First-principles data

| formula | space group | case | method | result | experiment |
|---|---|---|---|---|---|
| CuAu-ordered copper indium sulfide | - | (001) plane strained biaxially by +1.6%, remaining dimensions unchanged | evGW0@r2SCAN | calculated band gap 0.39 eV | unstrained CuInS2 (tetragonal, I-42d): band gap 1.5 eV (direct) |
| cadmium tin telluride (CdSn₅Te₆) | #12 | ε_biax = +3% in the (001) plane | BEEF-vdW | energy relative to the unstrained cell 9.624 meV/atom; mean in-plane stress, positive in tension 1.520 GPa | - |
| SrV10O15 | Cmce | +3% uniaxial strain along [010], other dimensions held | PBEsol | mean distance to the nearest neighbour 1.970 Å; shortest distance from O to its first shell of neighbours 1.884 Å; longest distance from O to its first shell of neighbours 2.214 Å | - |
| MgO₈P₂Ti | #12 | - | MACE-MPA-0 (machine-learned potential) | lowest optical phonon at the zone centre (negative if imaginary) 101.8 cm⁻¹ | - |
| Ge₄Se₃Te | #6 | -0.8% uniaxial deformation along [010] | GW (G₀W₀@r2SCAN) | calculated band gap 1.03 eV | - |
| Hf-Ag-Pd-Cu compound Hf₄Ag₃PdCu₄ | #65 | - | HSE06 | density of states within about 0.4 eV of the Fermi level 0.333 states/eV per atom | - |
| GeNi₉Sb₂ | #123 | -1% uniaxial deformation along [001] | LDA | density of states within about 0.4 eV of the Fermi level 0.687 states/eV per atom | - |
| CNTa₂ | #156 | - | PBEsol | volume 13.3 Å³ per atom | - |